First-principles data

[r2SCAN] O2 Pt1 in P6_3mc: refractive index n⊥ for polarisation normal to c = 3.100, refractive index nc (E ∥ c) = 1.892